Calculated properties

Calculations on TiVB2 (space group Pm) with MS-PBEl (remark: doubtful: it includes the strain energy of another functional's geometry) yield an energy of mixing from VB and TiB in the Cmcm structure of 12.02 meV/atom.